crystal, case, theory, remark, length of the new Si-N bond in the product [Å]
β-Si3N4(0001) with 6.0 NH2 and 6.0 NH per nm², "reaction N-SiH2(SiH3)* + NH3 → N-SiH2(NH2)* + SiH4 (co-reactant's ligand exchange; following N-H* + Si3H8 → N-SiH2(SiH3)* + SiH4; the grafted Si is bonded to one NH of the surface), 1.50 nm² cell", r2SCAN+rVV10, -, 1.72
otherwise clean (101̄0)-oriented AlN surface, "reaction SiH4(g) + NH2* → NH(SiH3)* + H2(g) (exchange with a surface group; the two bonds swap partners) at a surface Al atom, a neighbouring N bears H, 1.23 nm² cell", r2SCAN+rVV10, other bonds change too, 1.68